DFT results

Calculations on the reaction [C4H9S]* + HfCl4 → Cl* + [C4H9S]HfCl3 at a full inhibitor layer of butanethiol (bound by BuSH + OH* → C4H9S* + H2O; 3.3 per nm²), less one molecule per cell, on a-HfO$_2$ slab with 6.7 surface OH per nm² (1.19 nm² supercell) with ωB97M-V//r²SCAN+rVV10 (remark: not checked against measurements; from a constrained structure, not a true saddle; one patch of a glass that a learned potential made; the constraint may raise the top) yield a saddle-point energy relative to the isolated reactants of -1.18 eV and an activation energy from the adsorbed state of 0.61 eV.
With LC-ωPBE-D3(BJ)/SMD//B3LYP-D4, we obtain for the aqueous cleavage of the Si-C bond of Si(OH)3-CH2SiH3 (a cluster model of SiC or SiCO) by OH⁻ (2 further explicit waters, etchant at 1 mol/L, associative path) (remark: this method missed its lab check) a relative Gibbs energy of the pre-reactive complex (25 °C, separated reactants as zero) of -13.8 kJ mol⁻¹, a ΔG$_{TS1}$ relative to the sum of the isolated reactants (Si–O bond making, T = 25 °C) of 45.7 kJ mol⁻¹, a Gibbs free energy of the intermediate (adduct) relative to the separated reactants at 25 °C of 25.5 kJ mol⁻¹, a relative free energy of TS2 at 25 °C (Si-C cleavage and H transfer, separated reactants taken as zero) of 96.0 kJ mol⁻¹ and a Gibbs free energy change from the separated reactants to the product complex at 25 °C of -83.1 kJ mol⁻¹.
Calculations on a Ru-for-Zr substitution in m-zirconium dioxide (spin state with total moment 1 μB for defect charge -1 and 0 μB for defect charge -2) with r2SCAN (remark: this method missed its lab check) yield a double acceptor level (1-/2-) above E$_v$ of 3.31 eV and a double acceptor level (1-/2-) below E$_c$ of 0.84 eV.
With r2SCAN, we obtain for fcc Cu symmetric tilt Σ5 (310)/[001] GB with Ti solute (0.81 nm² per solute atom) (remark: only its sign was checked against measurements) a Δ(2γ_int) per solute atom in the Rice-Wang model, solute at its most stable site on either fracture surface (negative = embrittling) of 0.62 eV and a W$_{sep}$(segregated) − W$_{sep}$(clean), solute at the lowest-energy site on either fracture surface of 0.12 J/m².
With r2SCAN, we obtain for an O vacancy with added H near the interface of amorphous SiO2 on amorphous InGaZnO4 (1.6 Å into the amorphous SiO2 from interface 1) (remark: one site in one model; the passivant doesn't stay bonded at the defect; this method missed its lab check) a d(O-H), q = +3 of 0.969 Å, a harmonic ν(O-H) at charge state +3 of 3696 cm^-1, an anharmonic ν(O-H), q = +3 of 3516 cm^-1, a harmonic O-D stretch wavenumber at charge state +3 of 2691 cm^-1 and an anharmonic O-D LVM wavenumber, q = +3 of 2595 cm^-1.
Calculations on an In atom (bonded to 6 O; 3.74 Å from the defect) at interstitial H (charge -1; as H on metal; nearest metals In at 1.9 Å, In at 2.3 Å, In at 2.9 Å, Ga at 3.1 Å and Ga at 3.4 Å) in amorphous oxide with a metal composition of In:Ga:Zn = 10:1:1 with r2SCAN (remark: not checked against measurements; a learned potential made the glass; usually not the lowest form at this charge; without the cell's charged background, about 0.2 eV higher per unit of positive charge; with the core hole its sign may differ) yield a ΔE$_B$(In 1s, initial state) with respect to the pristine-film In average of -0.10 eV and an initial-state chemical shift of the In 1s XPS binding energy from the same atom's defect-free value of -0.08 eV.
Calculations on an F atom (bonded to Ta of the surface) of reacted HF (split into F (on Ta) and H (on Ta)) on bare cubic TaN(100), distorted (coverage 0.65 per nm²) with r²SCAN+rVV10 (remark: the thin slab distorts; the surface is metastable, as it has a lower form; other products may be lower) yield a distance from adsorbate F to the bonded surface Ta atom of 1.90 Å and a vertical distance above the highest heavy atom of the adsorbate-free surface of 1.4 Å.
Calculations on the gas-phase dissociative ionization e⁻ + GeH3Me → GeH3 + CH3⁺ + 2 e⁻ with r²SCAN-D4//ωB97X-D3(BJ) (remark: not checked against measurements) yield a thermodynamic threshold (T = 0 K) of 13.21 eV.
Calculations on the reaction 13 AlH(CH3)2(g) + TiF4(g) → Al3Ti(s) + 6 Al(CH3)3(g) + 4 Al(CH3)2F(g) + 13/2 H2(g) with ωB97M-V with measured sublimation enthalpies and rev-vdW-DF2's formation energy of the solid (remark: this method missed its lab check) yield a 298 K reaction enthalpy of -7.90 eV.
Calculations on the reaction NH* → H* + N* on Ni/Si-terminated NiSi(010) (axes b < a < c) with r²SCAN+rVV10//rev-vdW-DF2 (remark: the same calculation in rev-vdW-DF2 missed its lab check) yield a forward activation barrier from the adsorbed reactant of 1.48 eV.
With a collision-limit estimate on CCSD(T)//PBE0-D3(BJ), we obtain for the gas-phase reaction In(iBu)Cl2 → InCl2 + iBu (remark: not checked against measurements) an upper limit of log10 k∞ (k∞ in s⁻¹) at 200 °C of -8.8, an upper limit of log10 k∞ (k∞ in s⁻¹) at 300 °C of -3.7 and an upper limit of log10 k∞ (k∞ in s⁻¹) at 400 °C of -0.2.
Calculations on the gas-phase reaction [ZnMe(SH)]2 → 2 ZnMe(SH) with CCSD(T)//PBE0-D3(BJ) (remark: not checked against measurements) yield a ΔH_298K of dissociation of 76.7 kJ mol⁻¹.
With LAK on r²SCAN geometries, we obtain for In2O3 (Ia-3) with Ga on 6.25% of the In sites (1.9×10²¹ cm⁻³) (periodic array of neutral dopants, site beside 6 O, at the undoped r2SCAN lattice, site symmetry -3, no spin-orbit coupling) (remark: not checked against measurements; another form is close in energy, and other methods may prefer it) a doped-to-undoped conduction band velocity ratio at the filling level for one electron per dopant, corrected for supercell band folding of 0.99, an unfolded CB spectral weight at E$_F$ assuming 1 e⁻ per dopant of 99 %, a projection of the conduction band onto Ga atoms at the Fermi energy for one electron per dopant atom of 2.3 % and a fraction of the conduction band on the replaced host atom prior to doping, at the filling level for one electron per dopant of 3.5 %.
Calculations on a Si interstitial in Ta$_3$N$_5$ (tantalum(V) nitride) (Cmcm) with r2SCAN yield a distance between Si and its nearest neighbor N in the +4 charge state of 1.70 Å and a distance between Si and its nearest neighbor N in the +2 charge state of 1.80 Å.
Calculations on one nickel atom on an unsupported, defect-free monolayer of InSe with RPBE on r²SCAN+rVV10 geometries (remark: the same calculation in r2SCAN+rVV10 missed its lab check) yield a binding energy at the most stable site, relative to the free atom (positive = bound) of 3.20 eV and a transition-state energy relative to the isolated atom, for passage through the sheet of -1.80 eV.
With r²SCAN+rVV10, we obtain for tetragonal (P42/nmc) Hf0.5Zr0.5O2 with Mg on 3.12% of the cation sites, compensating vacancies on 1.56% of the O sites and uncompensated vacancies on 3.12% of the O sites (stress-free, one quasi-random Zr16Hf15MgO61 cell) (remark: not checked against measurements; the tetragonal cell is distorted, and is tetragonal only on average; the cell is held, and may deform if free) a tr(ε$_∞$)/3 of 5.35.
Calculations on a short-circuited SrMoO$_3$/PbTiO$_3$/SrMoO$_3$ (001) capacitor with a tetragonal P4mm film and MoO$_2$-terminated electrodes (17 cation layers, PbO-terminated, cubic perovskite SrMoO$_3$ strained to match the film, abrupt interfaces, single domain) with r²SCAN+rVV10 (remark: not checked against measurements; carriers spilled into the film in r2SCAN+rVV10, so barriers and fields reflect a pinned band edge, not the interface) yield an out-of-plane polarization at the film center normalized to the bulk value of 77 %.
With r²SCAN+rVV10, we obtain for baddeleyite-type (P21/c) ZrO$_2$ with 1.56% of O sites left empty and no charge compensation of the vacancies (epitaxially constrained to the polar phase's 0% biaxially strained (111) plane, in its own most stable orientation, Zr$_{32}$O$_{63}$ cell) (remark: not checked against measurements; the monoclinic phase is strongly distorted) an ε$_r$^S (static, mean) of 26.3, a static permittivity normal to the film at fixed strain, with its long axis at about 55° to the film's normal, its twofold axis at about 55° to the film's normal and the normal within its acute angle of 22.6, a tr(ε$_∞$)/3 of 5.06, a minimum principal static dielectric constant (clamped, constant strain) of 17.1, an intermediate principal clamped static permittivity ε^S of 24.5 and a highest principal static relative permittivity at constant strain of 37.5.
Calculations on the third intermediate in the aqueous cleavage of the Si-O bond of SiF3-OSi(OH)3 (a cluster model of SiO2) by HF2⁻ (3 further explicit waters, etchant at 1 mol/L, associative path; at this point: adduct) with ωB97M-V/SMD//B3LYP-D4 yield a WBI of the Si–O bond to the leaving group of 0.37, an intrinsic atomic orbital (IAO) charge on the Si center of 2.01 e and an IAO charge q(O) of the leaving atom of -0.85 e.
With r²SCAN+rVV10, we obtain for dicarbonyl(methylcyclopentadienyl)(nitrosyl)molybdenum adsorbed on bare Ru(0001) (1.01 nm² cell) a μ$_{cell}$(after adsorption) − μ$_{cell}$(before adsorption), positive for the positive end outward of 0.61 e Å, a Δφ on adsorption of -1.12 eV, a zero-point correction to the adsorption energy, ΔE$_{ZPE}$ of -0.03 eV and a harmonic entropy change of adsorption, ΔS$_{ads}$(250 °C, 1 bar) of -256 J/(mol K).
Calculations on TaI surface species on a TaSi$_2$(10$\bar{1}$2) slab with silicon termination with r²SCAN+rVV10//rev-vdW-DF2 (remark: the same calculation in rev-vdW-DF2 missed its lab check) yield a formation energy referenced to solid Ta and gas-phase HI and H$_2$ of -1.95 eV.
With r²SCAN+rVV10, we obtain for the reaction BH2* + H* → BH* + H2(g) (elimination from an adsorbed fragment; the group's H leaves with the other site's H, and its B atom bonds to that site) at two bonded surface atoms (Si-BH2 and Si-H) on otherwise passivated Si(110):H surface (1.25 nm² supercell) (remark: its k-points omit Γ, so the gap may be too wide) a highest occupied level of the slab relative to the vacuum level before the reaction of -5.33 eV, a lowest unoccupied eigenvalue of the slab prior to the step (E$_{vac}$ = 0) of -3.48 eV, a post-reaction HOMO level of the slab relative to E$_{vac}$ (any gaseous by-product removed) of -5.14 eV and a slab LUMO energy relative to vacuum after the reaction step (any gaseous product removed) of -3.59 eV.
With ωB97M-V/SMD//B3LYP-D4 with 12 explicit outer waters, we obtain for the aqueous equilibrium [MoO3(C2O4)(H2O)]²⁻ + C2H2O4 ⇌ [MoO2(C2O4)2]²⁻ + 2 H2O (ligand, in any protonation state: oxalate) (remark: not checked against measurements, and ωB97M-V/SMD's mean absolute error on binding constants is 1.8 log units) a log10 equilibrium constant (25 °C) of 3.7 and a standard Gibbs free energy of reaction at 25 °C of -21.1 kJ mol⁻¹.
Calculations on a pair made of an O interstitial and a H interstitial in Ge (germanium) (charge-state-specific ground-state geometry) with DD-r²SCAN yield a relaxation volume (charge state +1, electron reservoir at the VBM) of 19.5 Å^3, a relaxation volume in charge state +1 with the Fermi level at the conduction band minimum of 27.2 Å^3, a (dE_f/dε_∥)_min over orientations, (001) biaxial strain, tension positive, q = +1, E$_F$ = E$_{VBM}$ of -119 meV/%, a largest (most positive) strain derivative of the formation energy among defect orientations, (001) biaxial tension, charge state +1, Fermi level at the valence band maximum of -112 meV/%, a strain derivative of the defect formation energy for uniaxial stress along [110] (tensile strain positive), charge state +1, E$_F$ at the VBM, minimum over defect orientations of -99 meV/% and a formation energy change per unit tensile strain under [110] uniaxial stress, highest value over orientations, q = +1, E$_F$ at the valence band maximum of -10 meV/%.
Calculations on a vacancy of Al next to a vacancy of O in theta-Al2O3 (C2/m) (charge -2, spin 1/2, on the Al site with 4 O at a mean 1.77 Å and the O site with 3 Al at a mean 1.83 Å, about Cs symmetry, nucleus: Al with 4 O at 1.75 to 1.81 Å, 3.29 Å from the atom with the most spin) with r²SCAN on HSE06 geometries (remark: the isotropic part lacks core polarization) yield an isotropic component of the aluminum-27 hyperfine interaction of 26.3 MHz and a ²⁷Al dipolar hyperfine coupling b (A$_∥$ = a$_{iso}$ + 2b) of 1.44 MHz.
Calculations on an Al atom (bonded to 1 H at 1.76 Å and 4 N at 1.93 to 2.00 Å; bonded to the added H; 0.9 Å into the Al0.25Ga0.75N from the interface at the N face (000-1) of GaN) at interstitial H (charge -1; 0.3 Å into the Al0.25Ga0.75N from the interface at the N face (000-1) of GaN) in a stack of pseudomorphic Al0.25Ga0.75N on GaN(0001) with HSE06 (remark: one small model of the interface; the alloy is an ordered stand-in) yield a ground-state Al partial charge from intrinsic atomic orbitals of 1.03 e.
Calculations on the dissociative attachment process e + MoO$_2$H → H + MoO$_2$⁻ in the gas phase with B2GP-PLYP-D3(BJ)//ωB97X-D3(BJ) (remark: not checked against measurements) yield a thermodynamic threshold (T = 0 K) of 1.14 eV.
With rev-vdW-DF2, we obtain for an adlayer of atomic Si on Si-terminated hexagonal MoSi2(10-11) (surface cell area 1.07 nm²) a work function at an adsorbate density of 0.9 nm⁻² of 5.06 eV, a mean Bader partial charge summed over each adsorbate, at 0.9 adsorbates per square nanometer of -0.01 e, a work function at an adsorbate density of 3.7 nm⁻² of 5.00 eV, a mean Bader partial charge summed over each adsorbate, at 3.7 adsorbates per square nanometer of 0.03 e, a work function at an adsorbate density of 5.6 nm⁻² of 4.85 eV and a mean Bader partial charge summed over each adsorbate, at 5.6 adsorbates per square nanometer of 0.02 e.
Calculations on the Si adatom on Si-terminated FeB-type HfSi(100) (ideal cut, lowest-energy termination) with RPBE (remark: not checked against measurements; uses lower magnetic states in which it wasn't relaxed; this ideal face wouldn't be stable in equilibrium) yield an effective formation energy (stoichiometric bulk reference, 300 °C) of -0.10 eV.
Calculations on CH$_2$CHCO(ads) → CHCHCO(ads) + H(ads) on the Co(0001) surface with harmonic transition-state theory on RPBE//rev-vdW-DF2 yield a log10 k$_{fwd}$ (s⁻¹) at 200 °C of 9.2, a log10 k$_{fwd}$ (s⁻¹) at 300 °C of 9.9, a log10 k$_{fwd}$ (s⁻¹) at 400 °C of 10.5 and a log₁₀(k_−1/s⁻¹), reverse step, per site with θ = 1 for each reacting adsorbate, T = 300 °C of 8.3.
With r2SCAN, we obtain for a Zn atom (bonded to 4 O; 2.50 Å from the defect) at interstitial H (charge -1; as a hydroxyl; nearest metals Zn at 2.5 Å, Ga at 2.5 Å, Zn at 2.5 Å, In at 2.6 Å and In at 2.8 Å) in amorphous oxide with a metal composition of In:Ga:Zn = 3:1:1 (remark: not checked against measurements; a learned potential made the glass; it may ionize in a larger cell; metals trap two of the electrons, and in HSE06 such forms are almost never as stable as charge +1; includes a lasting rearrangement of the glass; without the cell's charged background, about 0.2 eV higher per unit of positive charge; with the core hole its sign may differ) a ΔE$_B$(Zn 1s, initial state) with respect to the pristine-film Zn average of 0.43 eV and an initial-state chemical shift of the Zn 1s XPS binding energy from the same atom's defect-free value of 0.30 eV.
With r2SCAN, we obtain for Ge (Fd-3m) doped with 1.56 at.% substitutional Te (6.8×10²⁰ cm⁻³) (periodically doped with neutral impurities, r2SCAN cell parameters from before doping, excluding SOC, CB edge read at the L point) (remark: not checked against measurements) a M$_{rms}$·V$_{cell}$ for dopant scattering of electrons (q = 0.96 Å⁻¹, states 0.02 eV from E$_c$) of 52 eV Å³.